alpha-iron, Pd_Fe, 3.12% Pd-doped | OFR2 | DOS near EF (about ±0.4 eV) 1.057 states/eV per atom | near-EF spin polarization -3.44 % | total spin moment per cell 75.8 μB | largest single-site spin moment (m_max) 2.558 μB
NpOS (P4/nmm) | r²SCAN (remark: doubtful) | DOS near EF (about ±0.4 eV) 0.802 states/eV per atom | near-EF spin polarization 99.39 %
MgSn4Se5 (C2/m), As_Se (site 2 of 3), 1 out of 15 | GGA-PBEsol | DOS near EF (about ±0.4 eV) 0.228 states/eV per atom
BaGaP2O8 (C2/m) | r²SCAN (remark: doubtful: the average over energy may be far from the value at the Fermi level itself, and can even change the other way) | DOS near EF (about ±0.4 eV) 0.679 states/eV per atom
Ba6PtAs2 (P-1), Co substituting for Pt, 1 in 4 | r²SCAN | DOS near EF (about ±0.4 eV) 0.647 states/eV per atom
Hf4NbC5 (C2/m), neutral Hf vacancy (site 1 of 2), 30-atom cell | GGA-PBEsol (remark: doubtful: it relaxed to a cell whose proportions differ from the given one's by over 8%) | DOS near EF (about ±0.4 eV) 0.351 states/eV per atom
Cu2InSeS2 (Cc) | GGA-PBEsol | DOS near EF (about ±0.4 eV) 0.451 states/eV per atom | modulus of rigidity (Hill average) 22.54 GPa | E_Hill 61.65 GPa | isotropic Poisson ratio (VRH) 0.368 | speed of sound (longitudinal, polycrystalline) 4.533 km s⁻¹ | transverse elastic wave velocity in the polycrystal 2.074 km s⁻¹
SmRh3C (R-3m), Hf_Sm, 1 out of 7 | r²SCAN | DOS near EF (about ±0.4 eV) 0.653 states/eV per atom | near-EF spin polarization 56.45 % | total spin moment per cell 31.53 μB | largest single-site spin moment (m_max) 5.109 μB
La2Cu3Ge (Fmmm), neutral Ge vacancy, 36-atom cell | GGA-PBEsol | DOS near EF (about ±0.4 eV) 0.707 states/eV per atom
FeSi (Pm-3m) | GGA-PBEsol | DOS near EF (about ±0.4 eV) 0.486 states/eV per atom
Ni7RhAl8 (Fd-3m), large pair separation | GGA-PBEsol | DOS near EF (about ±0.4 eV) 0.444 states/eV per atom | binding energy Eb of the defect pair (negative for attraction) 0.033 eV
Ti3Ta4VC4 (P3m1), Nb_Ti (site 1 of 3), 1 out of 12 | HSE | DOS near EF (about ±0.4 eV) 0.416 states/eV per atom
Sr2ZnGa2 (C2/m), V_Ga⁰ (9-fold site), cell size N_atoms = 30 | r²SCAN | DOS near EF (about ±0.4 eV) 0.566 states/eV per atom
Sr3Ni (P6_322) | HSE (remark: doubtful: the average over energy may be far from the value at the Fermi level itself, and can even change the other way) | DOS near EF (about ±0.4 eV) 0.564 states/eV per atom
Y4Ni4Ga (C2/m) | mBEEF | DOS near EF (about ±0.4 eV) 0.805 states/eV per atom
SrPt5Sb (P-1), neutral Sb-on-Pt antisite (site 2 of 5), 42-atom cell | r²SCAN | DOS near EF (about ±0.4 eV) 0.560 states/eV per atom
MgIr2In (Fm-3m), V_In⁰, cell size N_atoms = 32 | vdW-DF-C09 | DOS near EF (about ±0.4 eV) 0.635 states/eV per atom
MnGaGe (P4/nmm) | SCAN+rVV10 | DOS near EF (about ±0.4 eV) 0.420 states/eV per atom | near-EF spin polarization 22.31 % | largest single-site spin moment (m_max) 2.398 μB [lab value: ordered moment 1.66 μB (Cu2Sb type, for Mn, M(I) site)]
LaAu2AgAl2 (P-3m1), C_i⁰, cell size N_atoms = 24 | r²SCAN | DOS near EF (about ±0.4 eV) 0.385 states/eV per atom
NbIr (Pmma), Ru_Nb (site 2 of 2), 1 out of 12 | r²SCAN | DOS near EF (about ±0.4 eV) 0.744 states/eV per atom
TiCoGe (P31m), Pd_Ge (next to 3 Co and 6 Ti), 1 out of 9 | r2SCAN+rVV10 | DOS near EF (about ±0.4 eV) 0.528 states/eV per atom | near-EF spin polarization 8.00 % | total spin moment per cell 8.826 μB | largest single-site spin moment (m_max) 1.501 μB
HfTaAg (P4/nmm), Zr substituting for Ta, 1 in 8 | HSE | DOS near EF (about ±0.4 eV) 0.641 states/eV per atom
FeSi-type PtAl | rev-vdW-DF2 (remark: doubtful) | DOS near EF (about ±0.4 eV) 0.199 states/eV per atom
HfTaSn2S8 (C2/m), In_Sn, 1 out of 4 | r2SCAN+rVV10 | DOS near EF (about ±0.4 eV) 0.314 states/eV per atom
In3S4 (I41/amd), Ge substituting for In (6-fold site), 1 in 12 | r²SCAN | DOS near EF (about ±0.4 eV) 0.270 states/eV per atom
Nb3B2 (P4/mbm), Pb substituting for Nb (12-fold site), 8.33% Pb | AM05 | DOS near EF (about ±0.4 eV) 0.387 states/eV per atom
Ti6Ni7Al16 (Fm-3m), Ge substituting for Al (12-fold site), 1 in 16 | r²SCAN | DOS near EF (about ±0.4 eV) 0.375 states/eV per atom
CaAg2Si2 (I4/mmm), O_i⁰, cell size N_atoms = 25 | r²SCAN | DOS near EF (about ±0.4 eV) 0.287 states/eV per atom
Ta4Nb3C7 (R-3m), Ti_Ta (site 1 of 2), 25% Ti-doped | HSE | DOS near EF (about ±0.4 eV) 0.254 states/eV per atom
In3Ga3N4As2 (Cm), V_In⁰ (next to 1 As and 3 N), cell size N_atoms = 36 | GGA-PBEsol | DOS near EF (about ±0.4 eV) 0.121 states/eV per atom
Y2Cu2Te (P-6m2), Co_Cu (site 2 of 2), 1 out of 12 | r²SCAN | DOS near EF (about ±0.4 eV) 0.619 states/eV per atom
Fe2CoNiGe8 (Immm) | GGA-PBEsol | DOS near EF (about ±0.4 eV) 0.396 states/eV per atom | near-EF spin polarization 20.29 % | modulus of rigidity (Hill average) 54.97 GPa | E_Hill 143.2 GPa | highest Gamma-point phonon wavenumber of the calculated cell 345.6 1/cm | largest single-site spin moment (m_max) 0.627 μB